Computed values

DFT (PBEsol) run on In4Al2PSb5 in P3m1 finished: shear modulus (VRH average) = 22.93 GPa, Young's modulus (Voigt–Reuss–Hill average) = 59.42 GPa, elastic stiffness coefficient c11 = 80.94 GPa, elastic stiffness coefficient c12 = 36.22 GPa, elastic stiffness coefficient c13 = 25.95 GPa, elastic stiffness coefficient c33 = 99.01 GPa